DFT results

Crystal, Symmetry, Method, Result
BaSrMgAs2, Cmc2_1, r2SCAN+rVV10, number of electrons in occupied 5p states per Ba atom 6.0; band center ε_5p − E_VBM of occupied Ba states -13.19 eV; number of electrons in occupied 4s states per As atom 1.8; band center ε_4s − E_VBM of occupied As states -9.41 eV; number of electrons in occupied 4p states per As atom 5.0; band center ε_4p − E_VBM of occupied As states -1.32 eV
Nd3CoAlS7, P6_3, DFT (r2SCAN), number of electrons in occupied 5d states per Nd atom 1.8; number of electrons in occupied 3d states per Co atom 7.4; band center ε_3d − E_VBM of occupied Co states -2.43 eV; number of electrons in occupied 3p states per Al atom 1.6; number of electrons in occupied 3p states per S atom 4.8; band center ε_3p − E_VBM of occupied S states -2.45 eV
LaAcIn2Se4, P2/m, r2SCAN+rVV10, number of electrons in occupied 6d states per Ac atom 1.8; number of electrons in occupied 5f states per Ac atom 0.4; band center ε_5f − E_VBM of occupied Ac states -2.54 eV; number of electrons in occupied 4p states per Se atom 4.6; band center ε_4p − E_VBM of occupied Se states -2.66 eV
Ba2NiFe10Sn2O22, P-3m1, r2SCAN+U, number of electrons in occupied 5p states per Ba atom 5.9; band center ε_5p − E_VBM of occupied Ba states -10.83 eV; number of electrons in occupied 3d states per Ni atom 8.2; band center ε_3d − E_VBM of occupied Ni states -2.62 eV; number of electrons in occupied 3d states per Fe atom 5.7; band center ε_3d − E_VBM of occupied Fe states -5.77 eV
IrInGe, P4/nmm, DFT (r2SCAN), "number of electrons in occupied 5d states per Ir atom 8.1; iridium 5d band centre (filled states only, Fermi level at zero) -2.97 eV; number of electrons in occupied 5s states per In atom 1.1; indium 5s band centre (filled states only, Fermi level at zero) -6.22 eV; number of electrons in occupied 5p states per In atom 1.9; indium 5p band centre (filled states only, Fermi level at zero) -3.91 eV"
HfTi3Zn2, P4/mmm, DFT (r2SCAN), "number of electrons in occupied 5d states per Hf atom 3.2; hafnium 5d band centre (filled states only, Fermi level at zero) -1.60 eV; number of electrons in occupied 3d states per Ti atom 3.0; titanium 3d band centre (filled states only, Fermi level at zero) -1.34 eV; number of electrons in occupied 3d states per Zn atom 9.9; zinc 3d band centre (filled states only, Fermi level at zero) -7.29 eV"
Ba3ZrRuO7, I4mm, DFT (r2SCAN), "number of electrons in occupied 5p states per Ba atom 5.9; barium 5p band centre (filled states only, Fermi level at zero) -12.43 eV; number of electrons in occupied 4d states per Zr atom 1.8; zirconium 4d band centre (filled states only, Fermi level at zero) -4.60 eV; number of electrons in occupied 4d states per Ru atom 5.9; ruthenium 4d band centre (filled states only, Fermi level at zero) -3.95 eV"
In2Sn, Fm-3m, DFT (r2SCAN), "number of electrons in occupied 5p states per Sn atom 2.7; tin 5p band centre (filled states only, Fermi level at zero) -3.34 eV"
Rb2Na2HgAs2, R-3m, r2SCAN+rVV10, number of electrons in occupied 4p states per Rb atom 6.0; band center ε_4p − E_VBM of occupied Rb states -11.83 eV; number of electrons in occupied 5d states per Hg atom 9.9; band center ε_5d − E_VBM of occupied Hg states -7.01 eV; number of electrons in occupied 4s states per As atom 1.8; band center ε_4s − E_VBM of occupied As states -9.47 eV
LaIrP2, R-3m, DFT (r2SCAN), "number of electrons in occupied 5d states per La atom 2.2; number of electrons in occupied 4f states per La atom 0.3; lanthanum 4f band centre (filled states only, Fermi level at zero) -2.03 eV; number of electrons in occupied 5d states per Ir atom 7.9; iridium 5d band centre (filled states only, Fermi level at zero) -3.71 eV; number of electrons in occupied 3p states per P atom 3.5"
V2Mn2Fe2GeSi, P-4m2, DFT (r2SCAN), "number of electrons in occupied 3d states per V atom 3.9; vanadium 3d band centre (filled states only, Fermi level at zero) -2.81 eV; number of electrons in occupied 3d states per Mn atom 6.2; manganese 3d band centre (filled states only, Fermi level at zero) -1.85 eV; number of electrons in occupied 3d states per Fe atom 7.1; iron 3d band centre (filled states only, Fermi level at zero) -2.16 eV"
CuTcF7, C2/c, r2SCAN+U, number of electrons in occupied 3d states per Cu atom 9.1; band center ε_3d − E_VBM of occupied Cu states -3.54 eV; number of electrons in occupied 4d states per Tc atom 4.2; band center ε_4d − E_VBM of occupied Tc states -4.60 eV; number of electrons in occupied 2p states per F atom 5.5; band center ε_2p − E_VBM of occupied F states -4.08 eV
Rb5Cd2Tl11, Amm2, DFT (r2SCAN), "number of electrons in occupied 6p states per Tl atom 1.9; thallium 6p band centre (filled states only, Fermi level at zero) -2.36 eV"
Ca2Ir3AuGa4, P-4m2, DFT (r2SCAN), "number of electrons in occupied 5d states per Ir atom 8.3; iridium 5d band centre (filled states only, Fermi level at zero) -2.58 eV; number of electrons in occupied 5d states per Au atom 9.5; gold 5d band centre (filled states only, Fermi level at zero) -5.57 eV; number of electrons in occupied 4s states per Ga atom 1.3; gallium 4s band centre (filled states only, Fermi level at zero) -7.05 eV"
K4CdV5O15Cl, P4, DFT (r2SCAN), number of electrons in occupied 3p states per K atom 6.0; band center ε_3p − E_VBM of occupied K states -11.11 eV; number of electrons in occupied 4d states per Cd atom 10; band center ε_4d − E_VBM of occupied Cd states -5.85 eV; number of electrons in occupied 3d states per V atom 2.9; band center ε_3d − E_VBM of occupied V states -3.07 eV
Ba2GeSbTe5, Cmc2_1, r2SCAN+rVV10, "number of electrons in occupied 5p states per Ba atom 6.0; barium 5p band centre (filled states only, Fermi level at zero) -13.92 eV; number of electrons in occupied 4s states per Ge atom 1.6; germanium 4s band centre (filled states only, Fermi level at zero) -8.86 eV; number of electrons in occupied 4p states per Ge atom 2.4; number of electrons in occupied 5s states per Sb atom 1.9"
Y5ScSe6, C2/m, DFT (r2SCAN), "number of electrons in occupied 4d states per Y atom 2.2; number of electrons in occupied 3d states per Sc atom 1.9; scandium 3d band centre (filled states only, Fermi level at zero) -2.98 eV; number of electrons in occupied 4p states per Se atom 4.6; selenium 4p band centre (filled states only, Fermi level at zero) -5.31 eV"
Ti12NbSn3, Pmmm, DFT (r2SCAN), "number of electrons in occupied 3d states per Ti atom 2.9; titanium 3d band centre (filled states only, Fermi level at zero) -1.19 eV; number of electrons in occupied 4d states per Nb atom 4.5; niobium 4d band centre (filled states only, Fermi level at zero) -1.43 eV; number of electrons in occupied 5s states per Sn atom 1.4; tin 5s band centre (filled states only, Fermi level at zero) -8.27 eV"
Sc4SbAsSe2, P2/m, DFT (r2SCAN), "number of electrons in occupied 3d states per Sc atom 1.9; scandium 3d band centre (filled states only, Fermi level at zero) -3.09 eV; number of electrons in occupied 5s states per Sb atom 1.6; antimony 5s band centre (filled states only, Fermi level at zero) -10.12 eV; number of electrons in occupied 5p states per Sb atom 4.0; antimony 5p band centre (filled states only, Fermi level at zero) -3.11 eV"
Zr3Pd3Zn2Al, Amm2, DFT (r2SCAN), "number of electrons in occupied 3p states per Al atom 2.5; aluminum 3p band centre (filled states only, Fermi level at zero) -2.82 eV"
CuSnF6, C2/c, r2SCAN+U, number of electrons in occupied 2p states per F atom 5.6; band center ε_2p − E_VBM of occupied F states -2.80 eV
Cr2Te2Se, R-3m, r2SCAN+rVV10, number of electrons in occupied 4p states per Se atom 4.8; band center ε_4p − E_VBM of occupied Se states -4.22 eV
La3IrGa3, C2/m, DFT (r2SCAN), "number of electrons in occupied 4s states per Ga atom 1.1; gallium 4s band centre (filled states only, Fermi level at zero) -6.15 eV; number of electrons in occupied 4p states per Ga atom 2.1; gallium 4p band centre (filled states only, Fermi level at zero) -1.93 eV"
Y2Ni9Ga, Cmmm, DFT (r2SCAN), "number of electrons in occupied 4p states per Ga atom 2.6; gallium 4p band centre (filled states only, Fermi level at zero) -3.66 eV"